We ran r2SCAN meta-GGA on orthorhombic BaNiZn$_{4}$ [Immm] and found that its Drude plasma frequency is 2.99 eV, its root mean square (RMS) electron velocity on the Fermi surface is 4.07 ×10⁵ m/s, its electrical resistivity times electron MFP is 25.1 ×10⁻¹⁶ Ω m², its minimum plasma frequency is 2.43 eV, its highest plasma frequency ω$_{p}$ in any direction is 3.30 eV and its product of resistivity and electron mean free path along the most favourable axis is 21.5 ×10⁻¹⁶ Ω m².